Simulation summary

1. L12 TiPd3 in Pm-3m: PBEsol+SOC (remark: doubtful) density of states within about 0.2 eV of the Fermi energy 0.350 states/eV per atom, average Fermi velocity 2.380 10⁵ m/s
2. Pb2ZrRuO6 in Fm-3m: SCAN density of states within about 0.2 eV of the Fermi energy 0.597 states/eV per atom, highest spin magnetic moment among all atomic sites 0.000 μ_B
3. ZrMoNiSi$_{2}$ (zirconium molybdenum nickel silicide) in I-4m2: GGA-PBE density of states within about 0.2 eV of the Fermi energy 0.737 states/eV per atom, C11 163.7 GPa, C12 167.5 GPa, C13 147.1 GPa, C33 262.2 GPa, C44 61.11 GPa
4. Ni$_{3}$PtGe$_{2}$Si$_{2}$ in Pm: GGA-PBE density of states within about 0.2 eV of the Fermi energy 0.335 states/eV per atom
5. InSnO3Br in Pmmm, +2.4% biaxial strain in the (001) plane, other dimensions held: GGA-PBE (remark: doubtful) density of states within about 0.2 eV of the Fermi energy 0.189 states/eV per atom
6. B31 nickel monosilicide, +1% uniaxial deformation along [010]: GGA-PBEsol density of states within about 0.2 eV of the Fermi energy 0.241 states/eV per atom, strain energy per atom 0.508 meV per atom, stress along the uniaxial loading direction (positive for tension) 0.892 GPa
7. 3R-NbS2 in R3m, +2.25% shear strain between [0001] and [11-20]: LDA density of states within about 0.2 eV of the Fermi energy 0.842 states/eV per atom, average Fermi velocity 2.643 10⁵ m/s, strain energy per atom 0.332 meV per atom, shear stress 0.279 GPa
8. ScNi2Si2 in I4/mmm: GGA-PBEsol density of states within about 0.2 eV of the Fermi energy 0.672 states/eV per atom, free-carrier plasma energy averaged over all directions 5.107 eV, ω$_{p}$ (basal plane) 4.436 eV, bare c-axis plasma frequency ω$_{p}$,c 6.238 eV, direction-averaged ρλ 8.917 10⁻¹⁶ Ω m², resistivity–mean free path product in the basal plane 11.19 10⁻¹⁶ Ω m²
9. VWO$_{5}$ (vanadium tungsten oxide) in I4mm, with the lattice vectors of HfWO$_{5}$: GGA-PBEsol density of states within about 0.2 eV of the Fermi energy 0.367 states/eV per atom, DOS spin polarization near E$_{F}$ 75.75 %, highest spin magnetic moment among all atomic sites 0.848 μ_B
10. Ti$_{2}$TaPd$_{3}$Si$_{3}$ (titanium tantalum palladium silicide) in Amm2, +3% [010]/[100] shear strain: SCAN density of states within about 0.2 eV of the Fermi energy 0.450 states/eV per atom
11. Heusler AlRu$_{2}$Nb: LDA density of states within about 0.2 eV of the Fermi energy 0.079 states/eV per atom
12. antifluorite dirhodium phosphide: vdW-DF-cx density of states within about 0.2 eV of the Fermi energy 0.322 states/eV per atom, average Fermi velocity 8.519 10⁵ m/s, Voigt–Reuss–Hill shear modulus 89.03 GPa, Young's modulus (Voigt–Reuss–Hill average) 237.7 GPa, C11 485.6 GPa, C12 116.7 GPa
13. Pd-Au-Bi compound PdAuBi$_{8}$ in C222, -3% biaxial (100) strain at constant perpendicular cell length: r²SCAN density of states within about 0.2 eV of the Fermi energy 0.547 states/eV per atom, strain energy per atom 23.79 meV per atom, mean in-plane stress (negative in compression) -4.614 GPa
14. LaCuAl3 in I4mm: r²SCAN density of states within about 0.2 eV of the Fermi energy 0.266 states/eV per atom
15. NbC (niobium(IV) carbide) in P-6m2: GGA-PBE density of states within about 0.2 eV of the Fermi energy 0.801 states/eV per atom, average Fermi velocity 3.722 10⁵ m/s
16. Gd-La-Ag-Sn compound GdLaAg$_{4}$Sn$_{4}$ in P4mm, (110) in-plane biaxial strain of +1%: GGA-PBEsol (remark: doubtful) density of states within about 0.2 eV of the Fermi energy 0.577 states/eV per atom, DOS spin polarization near E$_{F}$ -34.28 %